intermetallic CaMg4Ag2 (P42/mnm) was studied in r2SCAN meta-GGA, where its lattice constant a equals 8.341 Å and its lattice constant c equals 4.564 Å. Within DFT (PBEsol), Cu_Fe (site 2 of 4) in intermetallic Hf3Fe8Sn (Cm) (1 in every 24 substituted) is found to have a lattice constant a of 8.410 Å, a lattice constant b of 4.857 Å, a lattice constant c of 8.439 Å, a mean distance from the doped site to its 6 nearest neighbours of 2.455 Å and a change in volume per atom of -0.051 %. Within DFT (PBEsol), Ca1 N4 Si2 Zn1 (I-4) is found to have a lattice constant a of 4.844 Å, a lattice constant c of 7.635 Å, a density of 4.035 g/cm³, a mean distance to the nearest neighbour of 1.865 Å and a mean distance from Si to its 4 nearest neighbours of 1.753 Å. A (100) film of copper iron antimonide (CuFeSb) (approximately 8 Å thick) was studied in DFT (PBEsol), where its lattice constant a equals 3.846 Å, its lattice constant b equals 6.200 Å, its mean distance to the nearest neighbour equals 2.510 Å and its height between the outermost atoms equals 6.183 Å. Within r2SCAN meta-GGA, Ni_Mn in intermetallic MnAu2Al (P4/mmm) (1 in every 8 substituted) (remark: not the ground state) is found to have a lattice constant a of 4.412 Å, a lattice constant c of 3.298 Å, a mean distance from the doped site to its 12 nearest neighbours of 2.837 Å and a change in volume per atom of -1.158 %. S_O in strontium ruthenium osmium oxide (SrRuOsO6) (P312) (doped with 16.7% sulfur) was studied in r2SCAN meta-GGA (remark: doubtful), where its lattice constant a equals 5.376 Å, its lattice constant c equals 5.424 Å, its mean distance from the doped site to its 2 nearest neighbours equals 2.312 Å and its change in volume per atom equals 8.015 %. Within DFT (PBEsol), SmCo2B2 (I4/mmm) is found to have a lattice constant a of 3.530 Å, a lattice constant c of 9.797 Å, a density of 7.885 g/cm³, a mean distance to the nearest neighbour of 2.162 Å and a shortest distance between two atoms of 1.962 Å. Experimentally, SmCo2B2 (I4/mmm) has a = 3.581 Å (298 K). Within r2SCAN meta-GGA, indium gallium aluminum antimonide (InGa4AlSb6) (Pm) is found to have a lattice constant a of 7.607 Å, a lattice constant b of 4.394 Å and a lattice constant c of 10.75 Å.